formula  space group  system  measured  functional  remark  E_form [eV per atom]
HgGeSe  P2_1/m  -  -  DFT-PBEsol  -  -0.1
Pt4Cu3Ag2  Imm2  -  -  mBEEF  doubtful: it includes the strain energy of another functional's geometry  0.0
Ti5Sb  Cmmm  -  -  MACE-MPA-0 (machine-learned potential)  doubtful: it relaxed to a cell whose proportions differ from the given one's by over 8%  -0.2
Ba2CuO2F2  I4/mmm  -  -  DFT-HSE06  doubtful: it includes the strain energy of another functional's geometry  -2.7
ScBN2  R3m  -  -  PET-OMAD-S (machine-learned potential)  -  -0.8
K2NiH4  I4/mmm  -  -  DFT-HSE06  doubtful: it includes the strain energy of another functional's geometry  -0.1
C10H8N2  P2_1/c  -  -  vdW-DF3-opt1  doubtful: it includes the strain energy of another functional's geometry  0.1
AgInTeSe  Pc  P1 order with 50% unlike pairs  -  optPBE-vdW  doubtful: it includes the strain energy of another functional's geometry  -0.3
LaCuPb  P6_3mc  -  -  DFT-r2SCAN  -  -0.6
Al3W3Mo2  Cmm2  -  -  MACE-MPA-0 (machine-learned potential)  -  0.0
Cu6ZnGa  P-6m2  -  -  DFT-r2SCAN  -  -0.1
Ni3Zn3Ga2  Pmmm  -  -  SOGGA11  -  -0.2
HfZrTaTe6  P3m1  -  -  HSE06+D3(BJ)  doubtful: it includes the strain energy of another functional's geometry  -0.8
Cs2PtTeO6  P-3m1  -  -  revTPSS  -  -1.2
HfIrPd  Cmcm  -  -  DFT-HSE06  -  -0.9
Ni3AuIn2  P6/mmm  -  -  r2SCAN+rVV10  doubtful: it includes the strain energy of another functional's geometry  0.0
Pd5Ag2Bi  I4/mmm  -  -  SCAN+rVV10  doubtful: it includes the strain energy of another functional's geometry  -0.1
Au2CdGeTe4  I-42m  -  -  DFT-r2SCAN  -  -0.2
Sn8Pb  I4/mmm  -  -  SOGGA  -  -0.1
Cd2Hf7O16  R-3  -  -  DFT-r2SCAN  -  -3.5
Cd3ZnS2Te2  Pmm2  -  -  DFT-PBEsol  -  -0.5
NbC  Immm  -  NbC (Fm-3m): formation enthalpy = -33.4 kcal/mol (298 K)  MS0  doubtful: it includes the strain energy of another functional's geometry  -0.5
Cu2MoBr6  R-3  -  -  SOGGA  doubtful: it includes the strain energy of another functional's geometry  -0.5
CaMgTi4O10  Amm2  -  -  DFT-PBEsol  -  -3.0